[r²SCAN+rVV10] La2PdNi4Sb3 (P-4m2, tetragonal), neutral antisite nickel on the antimony sublattice (4-fold site), 30-atom cell, from the pure elements: formation energy E_f = 2.93 eV
[DFT-HSE06] Au6InSn3 (Cmc21), neutral C interstitial, 40-atom cell, from the pure elements (remark: doubtful: it includes the strain energy of another functional's geometry): formation energy E_f = 3.92 eV
[DFT-PBEsol] La4As3Se (P2/c, monoclinic), neutral lanthanum monovacancy (next to 4 As and 2 Se), 32-atom cell, from the pure elements: formation energy E_f = 4.83 eV
[MACE-MPA-0 (machine-learned potential)] B2S2O9, neutral oxygen monovacancy (site 5 of 5) in a sheet, 52-atom cell, from the pure elements (remark: doubtful: the cell isn't fully relaxed): formation energy E_f = 1.92 eV